Computed values

ZrAg (space group P4/nmm), using the TiAg cell parameters by DFT-LDA → electronic density of states near the Fermi level (within about 0.2 eV) 0.550 states/eV per atom, mean Fermi velocity ⟨vF⟩ 4.361 10⁵ m/s